Relaxed structures from a DFT study of interstitial O near the interface of amorphous ZrO2 on amorphous Al2O3

They can include metastable forms and reference structures, such as a clean host or a free molecule. Learned potentials proposed many of the starting structures, and made any amorphous part.

A periodic cell (Al52O159Zr40), relaxed in r2SCAN:
251
Lattice="11 0 0 0 11 0 0 0 23.5601" pbc="T T T"
Al 3.28 7.128 0.043
O 0.695 4.502 0.13
Zr 0.016 6.554 0.152
Zr 4.598 2.268 0.425
Zr 1.096 9.455 0.374
O 9.601 3.089 0.507
O 3.723 5.397 0.519
O 2.293 0.144 0.576
O 7.076 7.219 0.572
Zr 8.108 1.801 0.815
Zr 8.031 8.897 1.049
Zr 4.463 9.982 1.009
O 10.084 8.279 1.053
O 1.661 7.539 1.251
O 4.365 7.767 1.383
O 8.574 10.942 1.436
O 7.436 4.942 1.61
O 0.835 1.93 1.668
O 6.297 9.806 1.731
Zr 5.342 5.793 1.87
O 4.335 1.08 1.993
O 4.99 3.678 2.009
O 10.218 5.853 2.115
Zr 10.99 3.799 2.159
O 0.773 9.771 2.404
O 6.956 1.628 2.599
O 3.341 9.869 2.693
Zr 2.078 0.587 2.769
O 1.605 4.299 3.081
Zr 10.637 8.021 3.066
O 8.489 8.925 3.118
Zr 2.947 7.922 3.207
O 3.917 6.138 3.347
Zr 8.269 5.311 3.419
O 6.635 6.667 3.399
Zr 7.408 10.777 3.399
Zr 5.165 2.398 3.596
O 9.486 3.564 3.579
O 1.252 7.013 3.889
O 3.267 1.628 4.105
O 9.033 0.669 4.275
O 6.944 3.908 4.252
O 9.386 6.932 4.409
O 0.983 0.71 4.492
O 6.093 9.569 4.468
Zr 2.637 5.014 4.605
O 4.396 3.936 4.698
Zr 7.464 7.93 4.891
O 10.94 8.934 4.974
Zr 8.355 2.479 5.053
O 3.418 8.383 5.112
O 6.46 1.458 5.169
Zr 10.422 10.794 5.565
O 1.823 3.397 5.662
O 7.514 5.962 5.747
O 8.547 9.543 5.733
Zr 2.348 1.396 5.988
Zr 5.796 4.768 6.011
Zr 10.871 7.137 6.1
Zr 4.763 9.419 6.119
O 4.162 0.384 6.186
O 1.572 5.926 6.183
O 10.053 1.957 6.315
O 10.165 5.145 6.306
O 4.144 5.936 6.459
O 7.718 3.424 6.748
O 6.487 8.286 6.667
O 1.314 10.844 6.81
O 4.84 3.248 7.194
Zr 0.716 4.105 7.21
Zr 5.754 1.398 7.356
O 1.08 8.084 7.492
O 7.796 0.785 7.625
Zr 8.475 5.212 7.574
Zr 7.803 9.675 7.605
O 9.945 10.469 7.637
Zr 2.858 6.895 7.715
O 9.388 7.274 7.7
O 1.545 2.317 7.932
O 5.808 10.352 7.869
O 6.41 5.262 8.013
O 3.75 8.741 7.975
Zr 9.549 1.61 8.288
O 10.006 3.721 8.474
Zr 0.756 9.871 8.493
O 1.537 5.417 8.557
O 3.904 0.96 8.708
Zr 5.103 4.151 9.067
O 6.176 2.36 9.185
O 4.105 6.017 9.447
O 8.419 9.259 9.514
Zr 4.32 10.072 9.506
O 0.008 0.766 9.608
O 8.591 5.557 9.616
Zr 2.291 1.763 9.762
O 3.216 3.617 9.835
Zr 9.49 7.42 9.92
O 2.197 10.435 9.865
O 0.068 8.709 10.091
O 8.888 2.174 10.177
O 5.823 8.458 10.169
O 2.308 7.399 10.264
Zr 2.124 5.323 10.498
O 5.969 10.92 10.477
O 0.82 3.714 10.694
Zr 9.614 4.048 10.663
Zr 5.898 1.802 11.121
O 5.67 3.952 11.088
O 10.669 6.055 11.113
Zr 4.505 7.254 11.076
Zr 7.293 9.562 11.201
O 3.932 1.41 11.286
O 3.702 9.119 11.428
Zr 10.16 0.844 11.532
O 8.473 7.813 11.614
Zr 1.587 8.919 11.582
O 1.498 1.488 11.867
O 8.151 0.383 11.969
O 8.269 4.427 12.207
O 3.263 5.897 12.195
O 6.185 6.507 12.228
O 10.244 2.688 12.324
Al 6.529 4.768 12.339
O 0.009 10.155 12.322
Al 0.945 3.15 12.406
Al 3.02 0.849 12.711
Al 10.779 6.285 12.886
O 6.481 2.129 13.043
O 1.159 7.443 13.01
Al 7.568 7.309 13.135
O 6.99 9.065 13.185
O 0.674 4.782 13.257
O 2.192 10.341 13.423
O 4.573 0.206 13.536
Al 8.093 1.323 13.626
O 2.333 3.289 13.631
O 9.124 6.308 13.716
Al 2.786 6.555 13.801
O 9.795 0.705 13.905
O 3.134 2.13 14.013
O 6.622 4.575 14.11
O 3.667 8.1 14.102
Al 0.377 10.709 14.088
Al 8.418 4.547 14.206
Al 5.552 1.416 14.386
Al 3.713 9.89 14.418
O 8.668 2.814 14.508
O 4.367 5.748 14.687
O 7.015 0.428 14.799
O 6.791 7.271 14.911
Al 6.861 9.65 14.859
O 0.883 1.29 15.004
Al 1.429 4.287 14.963
Al 10.244 2.131 15.117
Al 4.947 7.41 15.203
Al 5.371 4.483 15.342
O 1.92 5.983 15.28
O 10.876 9.658 15.413
O 10.774 3.89 15.535
O 5.221 9.379 15.527
O 5.226 2.659 15.657
O 8.249 9.159 15.834
O 3.311 10.968 15.821
Al 2.383 1.531 15.959
O 8.421 5.225 16.01
Al 8.199 7.3 16.105
O 2.372 3.383 16.177
O 9.974 7.092 16.409
O 9.692 1.223 16.535
Al 9.32 10.424 16.558
Al 10.227 5.238 16.669
Al 0.066 8.459 16.695
O 4.252 7.251 16.851
Al 2.339 6.299 17.036
O 5.831 4.851 17.069
Al 4.361 10.319 17.174
Al 5.546 2.334 17.429
O 1.625 7.938 17.366
Al 7.612 4.673 17.529
O 0.747 5.521 17.542
O 7.275 2.849 17.574
O 5.415 0.644 17.722
O 7.305 7.151 17.663
O 8.033 0 17.81
O 2.57 1.586 17.764
Al 8.559 1.67 17.776
O 10.33 9.673 17.823
Al 2.516 3.404 17.962
Al 5.557 7.592 17.996
O 9.59 4.416 18.158
O 3.183 5.17 18.163
O 5.451 9.292 18.204
O 2.924 10.1 18.284
O 4.434 3.146 18.62
Al 4.907 4.955 18.665
Al 6.748 10.347 18.814
Al 2.116 8.702 18.88
O 1.128 3.519 19.115
Al 0.16 5.032 19.213
Al 2.667 0.553 19.31
O 7.585 5.14 19.264
O 9.14 2.084 19.358
O 5.291 6.571 19.368
Al 7.955 7.025 19.449
Al 10.669 10.387 19.406
O 0.841 0.66 19.621
O 7.56 8.919 19.646
O 9.676 6.955 19.671
Al 8.793 3.872 19.801
O 0.683 9.025 19.869
O 3.041 7.928 20.133
O 1.086 6.259 20.159
O 6.668 0.452 20.297
O 2.72 2.002 20.395
Al 0.957 2.287 20.367
O 5.32 4.442 20.484
Al 3.945 3.215 20.571
Al 10.98 7.582 20.599
O 9.448 10.804 20.581
Al 8.236 1.289 20.725
O 3.722 10.643 20.676
O 10.244 4.271 20.751
Al 2.669 6.311 20.974
O 7.81 3.059 21.07
Al 5.7 6.103 21.186
O 7.221 7.019 21.17
O 2.933 4.52 21.319
Al 5.218 0.311 21.429
Al 7.194 8.766 21.356
Al 3.925 8.902 21.356
O 5.017 2.24 21.606
O 5.606 9.394 21.73
Al 6.34 3.48 21.849
O 4.287 6.957 21.924
O 0.409 2.389 22.076
O 0.043 8.082 22.312
Al 9.493 10.627 22.326
O 8.428 1.012 22.499
Al 10.319 3.849 22.544
O 6.367 5.092 22.605
O 1.921 6.348 22.635
O 8.354 9.3 22.588
O 9.383 5.502 22.952
O 3.069 8.932 23.016
Al 2.454 4.545 23.091
O 0.021 10.959 23.093
O 5.039 0.377 23.213
O 2.714 2.769 23.421
Al 1.228 1.522 23.49
O 6.548 2.712 23.507
Al 7.728 5.689 23.551

A periodic cell (Al52O159Zr40), relaxed in r2SCAN:
251
Lattice="11 0 0 0 11 0 0 0 23.5601" pbc="T T T"
O 0.692 4.505 0.136
Al 3.276 7.13 0.084
Zr 0.013 6.557 0.163
Zr 4.609 2.24 0.414
Zr 1.105 9.464 0.377
O 9.594 3.093 0.52
O 3.718 5.402 0.548
O 7.069 7.245 0.517
O 2.305 0.147 0.57
Zr 8.118 1.78 0.82
O 10.087 8.281 1.05
Zr 4.481 9.972 1.046
Zr 8.031 8.909 1.073
O 1.655 7.551 1.279
O 4.376 7.764 1.409
O 8.602 10.924 1.41
O 7.439 4.971 1.587
O 0.84 1.929 1.666
O 6.309 9.812 1.772
Zr 5.356 5.773 1.859
O 4.337 1.054 1.984
O 5.002 3.646 1.984
O 10.218 5.855 2.11
Zr 0.009 3.797 2.154
O 0.754 9.812 2.387
O 6.964 1.591 2.58
O 3.329 9.852 2.713
Zr 2.086 0.584 2.763
O 1.628 4.308 3.057
Zr 10.654 8.045 3.051
O 8.502 8.928 3.118
Zr 2.978 7.906 3.245
Zr 8.299 5.327 3.394
O 3.945 6.122 3.352
O 6.648 6.683 3.367
Zr 7.433 10.77 3.472
Zr 5.193 2.356 3.569
O 9.51 3.589 3.573
O 1.255 7.05 3.903
O 3.312 1.568 4.115
O 9.103 0.716 4.196
O 6.96 3.888 4.198
O 9.404 6.949 4.384
O 1.001 0.722 4.481
O 6.06 9.537 4.456
Zr 2.685 4.972 4.597
O 4.424 3.886 4.657
Zr 7.472 7.926 4.864
Zr 8.389 2.486 5.018
O 10.919 8.95 4.964
O 6.522 1.393 5.12
O 3.436 8.348 5.164
Zr 10.428 10.813 5.53
O 1.847 3.368 5.636
O 8.479 9.658 5.637
O 7.551 5.948 5.665
Zr 5.848 4.737 5.933
Zr 2.365 1.379 5.981
O 1.596 5.897 6.132
Zr 10.906 7.132 6.057
Zr 4.79 9.414 6.141
O 4.188 0.381 6.256
O 10.077 1.965 6.28
O 10.188 5.158 6.269
O 4.166 5.882 6.366
O 7.747 3.435 6.701
O 6.522 8.277 6.657
O 1.338 10.823 6.788
O 4.91 3.219 7.121
Zr 0.727 4.092 7.173
Zr 5.797 1.374 7.371
O 1.105 8.062 7.45
Zr 8.505 5.241 7.531
O 7.827 0.782 7.605
Zr 2.905 6.879 7.622
O 9.373 7.322 7.641
Zr 7.841 9.664 7.576
O 9.955 10.431 7.581
O 1.534 2.291 7.903
O 6.443 5.291 7.914
O 5.851 10.333 7.926
O 3.762 8.732 7.951
Zr 9.577 1.617 8.256
O 10.014 3.748 8.435
O 1.546 5.416 8.494
Zr 0.765 9.837 8.458
O 3.946 0.942 8.841
Zr 5.133 4.181 8.959
O 6.166 2.333 9.163
O 4.127 6.056 9.276
O 0.017 0.726 9.528
O 8.409 9.302 9.512
Zr 4.308 10.016 9.532
O 3.255 3.59 9.627
O 8.585 5.595 9.57
Zr 2.273 1.752 9.755
Zr 9.466 7.447 9.939
O 2.196 10.385 9.867
O 8.937 2.184 10.118
O 5.792 8.463 10.14
O 0.09 8.681 10.065
O 2.338 7.363 10.271
Zr 2.205 5.294 10.391
Zr 9.601 4.082 10.635
O 0.845 3.778 10.671
O 5.807 10.931 10.696
O 5.789 4.024 10.939
Zr 4.525 7.228 11.029
Zr 5.676 1.887 11.093
O 10.598 6.099 11.148
Zr 7.295 9.636 11.203
O 3.744 1.668 11.445
Zr 10.207 0.862 11.462
O 3.697 9.069 11.479
O 8.446 7.878 11.618
Zr 1.586 8.938 11.584
O 1.311 1.482 11.746
O 3.874 5.195 11.822
O 8.21 0.369 11.931
O 8.261 4.499 12.178
O 6.189 6.591 12.21
O 10.179 2.742 12.253
Al 6.524 4.85 12.264
O 10.973 10.126 12.298
Al 0.88 3.218 12.386
O 2.904 6.137 12.372
Al 2.758 1.277 12.901
O 6.484 2.16 12.937
Al 10.752 6.304 12.916
Al 7.546 7.381 13.147
O 1.086 7.516 13.133
O 6.963 9.136 13.185
O 0.604 4.786 13.299
O 2.123 10.531 13.408
Al 8.122 1.383 13.514
O 2.21 2.936 13.568
O 9.077 6.369 13.728
O 4.258 0.697 13.828
O 9.822 0.772 13.856
O 6.583 4.669 14.039
Al 2.648 6.745 14.046
Al 8.379 4.595 14.147
Al 0.329 10.706 14.07
O 3.491 8.286 14.277
Al 5.63 1.593 14.41
O 8.649 2.864 14.458
Al 3.575 10.097 14.458
O 7.035 0.519 14.722
O 4.326 5.952 14.684
Al 6.859 9.752 14.848
Al 1.487 4.094 14.879
O 6.751 7.343 14.926
O 0.838 1.226 15.11
Al 10.207 2.143 15.115
Al 4.91 7.612 15.235
Al 5.363 4.686 15.303
O 1.878 5.842 15.362
O 10.815 9.662 15.405
O 5.198 9.556 15.462
O 5.197 2.883 15.551
O 10.815 3.828 15.568
O 8.221 9.198 15.829
O 8.395 5.231 15.977
O 3.051 10.838 15.977
Al 8.188 7.323 16.089
O 2.379 3.221 16.205
Al 2.17 1.364 16.251
O 9.963 7.093 16.399
O 9.596 1.233 16.506
Al 10.2 5.191 16.643
Al 9.308 10.436 16.55
Al 0.036 8.472 16.692
O 4.343 7.418 16.895
O 5.811 4.914 17.071
Al 2.168 6.242 17.091
Al 4.349 10.335 17.186
Al 5.461 2.465 17.321
O 5.253 0.795 17.417
O 1.602 7.932 17.361
O 7.209 2.868 17.538
Al 7.605 4.673 17.513
O 0.641 5.518 17.616
O 7.354 7.175 17.69
Al 8.465 1.667 17.754
O 10.327 9.707 17.824
O 8 10.98 17.82
O 2.431 1.558 17.963
Al 2.491 3.395 18.004
Al 5.623 7.667 18.039
O 9.51 4.363 18.118
O 3.146 5.207 18.139
O 5.544 9.395 18.23
O 2.971 10.085 18.4
O 4.362 3.19 18.6
Al 4.872 5.012 18.656
Al 2.125 8.675 18.887
Al 6.914 10.225 18.936
O 1.108 3.552 19.167
O 9.088 2.053 19.329
Al 0.08 5.058 19.277
O 7.559 5.119 19.263
O 5.305 6.611 19.388
Al 10.664 10.378 19.43
Al 2.654 0.508 19.46
Al 7.991 6.94 19.473
O 9.725 6.819 19.675
O 7.66 8.82 19.725
O 0.827 0.626 19.763
Al 8.754 3.829 19.777
O 0.659 8.985 19.841
O 1.096 6.232 20.204
O 3.025 7.917 20.17
O 6.673 0.418 20.29
Al 0.957 2.3 20.403
O 2.712 2.001 20.485
O 5.306 4.443 20.466
Al 3.94 3.217 20.585
Al 10.989 7.555 20.611
O 9.415 10.779 20.578
Al 8.229 1.277 20.727
O 10.187 4.237 20.753
O 3.715 10.63 20.771
Al 2.67 6.308 21.016
O 7.782 3.035 21.057
Al 5.69 6.082 21.197
O 7.256 6.935 21.208
Al 5.244 0.279 21.448
O 2.947 4.524 21.353
Al 7.223 8.673 21.432
Al 3.936 8.873 21.392
O 5.025 2.221 21.6
O 5.637 9.351 21.7
Al 6.335 3.461 21.859
O 4.294 6.952 21.948
O 0.401 2.409 22.103
O 0.041 8.076 22.309
Al 9.496 10.621 22.332
O 8.436 1.008 22.493
Al 10.301 3.85 22.558
O 6.331 5.066 22.622
O 8.377 9.284 22.607
O 1.926 6.353 22.671
O 9.383 5.506 22.947
O 3.086 8.922 23.046
Al 2.457 4.542 23.12
O 0.037 10.957 23.072
O 5.089 0.341 23.225
O 2.724 2.77 23.439
Al 1.236 1.525 23.49
O 6.558 2.689 23.505
Al 7.717 5.708 23.517

A periodic cell (Al52O159Zr40), relaxed in r2SCAN:
251
Lattice="11 0 0 0 11 0 0 0 23.5601" pbc="T T T"
O 0.697 4.504 0.132
Al 3.278 7.13 0.086
Zr 0.021 6.555 0.163
Zr 4.614 2.231 0.405
Zr 1.111 9.458 0.371
O 9.597 3.095 0.518
O 3.723 5.4 0.549
O 7.062 7.239 0.528
O 2.31 0.141 0.575
Zr 8.126 1.773 0.824
O 10.081 8.277 1.046
Zr 8.023 8.909 1.072
Zr 4.476 9.969 1.056
O 1.662 7.553 1.272
O 4.375 7.764 1.418
O 8.604 10.918 1.422
O 7.447 4.966 1.583
O 0.836 1.924 1.659
Zr 5.362 5.768 1.848
O 6.306 9.812 1.778
O 4.338 1.042 1.98
O 5.005 3.635 1.981
Zr 0.004 3.792 2.142
O 10.214 5.851 2.11
O 0.742 9.818 2.38
O 6.967 1.581 2.585
O 3.325 9.844 2.74
Zr 2.073 0.577 2.76
O 1.638 4.312 3.019
Zr 10.643 8.06 3.044
O 8.492 8.924 3.12
O 3.948 6.11 3.347
Zr 2.986 7.898 3.266
Zr 8.304 5.329 3.382
O 6.65 6.679 3.363
Zr 7.434 10.76 3.483
Zr 5.19 2.331 3.555
O 9.511 3.588 3.57
O 1.246 7.084 3.879
O 3.299 1.56 4.104
O 9.1 0.732 4.192
O 6.963 3.893 4.189
O 9.39 6.951 4.383
O 6.03 9.524 4.449
O 0.988 0.723 4.476
Zr 2.695 4.935 4.567
O 4.426 3.846 4.658
Zr 7.45 7.919 4.865
Zr 8.377 2.493 5.013
O 10.889 8.956 4.968
O 6.515 1.395 5.123
O 3.42 8.29 5.235
Zr 10.419 10.822 5.521
O 1.812 3.349 5.601
O 8.441 9.688 5.62
O 7.519 5.958 5.682
Zr 5.849 4.698 5.93
Zr 2.362 1.379 5.978
Zr 10.877 7.126 6.047
O 1.561 5.877 6.055
Zr 4.787 9.433 6.144
O 4.181 0.393 6.245
O 10.061 1.991 6.287
O 10.137 5.152 6.253
O 4.156 5.85 6.297
O 7.677 3.438 6.694
O 6.511 8.289 6.663
O 1.326 10.833 6.78
O 4.845 3.23 7.148
Zr 0.677 4.076 7.116
Zr 5.782 1.407 7.389
O 1.098 8.064 7.419
Zr 8.466 5.243 7.54
Zr 2.92 6.896 7.483
O 7.815 0.801 7.635
O 9.361 7.317 7.632
Zr 7.825 9.685 7.57
O 9.941 10.439 7.568
O 1.518 2.312 7.895
O 6.4 5.29 7.931
O 5.836 10.354 7.9
O 3.75 8.733 7.966
Zr 9.575 1.615 8.268
O 9.964 3.747 8.419
O 1.5 5.453 8.403
Zr 0.751 9.838 8.444
O 3.929 0.974 8.819
Zr 5.069 4.203 8.979
O 6.146 2.382 9.171
O 4.019 6.099 9.211
O 0.005 0.724 9.534
O 8.406 9.295 9.495
Zr 4.319 10.05 9.529
O 8.562 5.606 9.572
O 3.193 3.631 9.701
Zr 2.249 1.765 9.75
O 2.181 10.393 9.843
Zr 9.454 7.459 9.917
O 0.089 8.68 10.045
O 8.936 2.172 10.142
O 5.804 8.504 10.137
Zr 2.027 5.319 10.311
O 2.249 7.318 10.509
O 0.772 3.718 10.607
Zr 9.566 4.07 10.63
O 5.855 10.973 10.632
O 5.706 4.034 10.97
Zr 4.491 7.23 10.977
Zr 5.677 1.902 11.111
O 10.623 6.066 11.09
Zr 7.287 9.631 11.194
O 3.749 1.626 11.432
O 3.706 9.126 11.416
Zr 10.197 0.893 11.49
O 8.472 7.875 11.62
Zr 1.591 9 11.57
O 1.322 1.486 11.739
O 3.576 5.324 11.844
O 8.211 0.365 11.947
O 8.234 4.452 12.163
O 6.195 6.562 12.152
O 10.207 2.784 12.303
Al 6.506 4.833 12.271
O 10.966 10.154 12.291
Al 0.918 3.233 12.356
O 3.442 6.521 12.636
Al 2.765 1.264 12.901
Al 10.72 6.306 12.863
O 6.471 2.137 12.963
Al 7.518 7.359 13.124
O 0.966 7.572 13.134
O 0.779 4.88 13.187
O 6.939 9.116 13.16
O 2.121 10.519 13.413
Al 8.104 1.345 13.542
O 2.219 2.92 13.565
O 9.07 6.315 13.693
O 4.253 0.678 13.833
O 9.823 0.772 13.857
O 6.58 4.656 14.046
Al 2.405 6.876 14.025
Al 0.327 10.704 14.076
Al 8.369 4.567 14.157
Al 5.629 1.552 14.436
O 3.38 8.29 14.411
O 8.624 2.837 14.479
Al 3.561 10.093 14.499
O 7.023 0.459 14.728
Al 1.54 4.121 14.849
O 4.345 5.874 14.914
O 6.741 7.373 14.925
Al 6.838 9.674 14.851
O 0.844 1.226 15.106
Al 10.217 2.151 15.094
Al 4.83 7.544 15.293
Al 5.411 4.631 15.369
O 1.838 5.88 15.354
O 10.816 9.661 15.41
O 10.823 3.872 15.46
O 5.173 9.529 15.481
O 5.235 2.828 15.603
O 8.224 9.19 15.842
O 8.398 5.224 15.98
O 3.07 10.876 16
Al 8.175 7.32 16.103
O 2.374 3.239 16.202
Al 2.168 1.385 16.255
O 9.959 7.088 16.394
O 9.623 1.24 16.503
Al 9.312 10.437 16.55
Al 10.232 5.202 16.619
Al 0.032 8.467 16.7
O 4.276 7.443 16.981
O 5.857 4.875 17.13
Al 2.234 6.262 17.081
Al 4.356 10.325 17.207
Al 5.497 2.433 17.376
O 1.593 7.932 17.369
O 5.284 0.764 17.502
Al 7.645 4.657 17.537
O 7.245 2.85 17.583
O 0.681 5.509 17.594
O 7.342 7.17 17.7
Al 8.515 1.667 17.773
O 10.33 9.704 17.827
O 8.027 10.987 17.832
O 2.44 1.575 17.966
Al 2.502 3.409 18.004
O 9.542 4.356 18.101
O 3.171 5.195 18.148
Al 5.612 7.66 18.073
O 5.55 9.383 18.25
O 2.97 10.089 18.405
O 4.374 3.174 18.629
Al 4.894 4.992 18.678
Al 2.136 8.672 18.887
Al 6.915 10.239 18.93
O 1.124 3.555 19.171
Al 0.108 5.064 19.259
O 7.606 5.12 19.282
O 9.135 2.052 19.351
O 5.319 6.593 19.415
Al 10.675 10.376 19.431
Al 2.661 0.514 19.461
Al 8.005 6.944 19.479
O 9.741 6.834 19.666
O 7.666 8.825 19.723
O 0.833 0.629 19.756
Al 8.786 3.828 19.789
O 0.676 8.991 19.849
O 1.115 6.238 20.195
O 3.042 7.917 20.17
O 6.692 0.419 20.301
Al 0.961 2.3 20.401
O 2.714 1.996 20.502
O 5.333 4.429 20.481
Al 3.951 3.206 20.588
Al 0.005 7.557 20.608
O 9.428 10.771 20.584
Al 8.251 1.273 20.736
O 10.214 4.252 20.754
O 3.726 10.63 20.772
Al 2.686 6.307 21.013
O 7.809 3.033 21.069
Al 5.703 6.078 21.21
O 7.27 6.937 21.22
Al 5.256 0.273 21.45
O 2.966 4.524 21.352
Al 7.232 8.677 21.426
Al 3.945 8.875 21.392
O 5.036 2.213 21.608
O 5.646 9.35 21.701
Al 6.351 3.456 21.858
O 4.304 6.951 21.958
O 0.402 2.405 22.102
O 0.051 8.077 22.31
Al 9.507 10.611 22.335
O 8.449 0.999 22.503
Al 10.309 3.851 22.553
O 6.339 5.06 22.634
O 8.38 9.28 22.612
O 1.933 6.349 22.667
O 9.39 5.508 22.947
O 3.093 8.922 23.048
Al 2.464 4.54 23.117
O 0.046 10.955 23.071
O 5.092 0.329 23.229
O 2.728 2.766 23.438
Al 1.241 1.52 23.485
O 6.566 2.68 23.508
Al 7.726 5.711 23.514
